First-principles data

According to HSE06 ΔSCF on r2SCAN+rVV10 geometries, a surface Al atom (bonded to 3 O, and to N of the adsorbate; 0.3 Å above the adsorbate-free surface's top heavy atom) beside intact adsorbed SiH2(NHtBu)2 on bare α-Al2O3(0001) (coverage 0.73 per nm²) (remark: its lab check passed, but had no case like this; partly dissociated, with a bond stretched by over 18%; its calibration, in a metal, may not carry over; a bond of the surface opens) has a core-level Al 2p3/2 binding energy (from the vacuum level of the adsorbate-free surface, calibrated to one measured line) of 77.79 eV.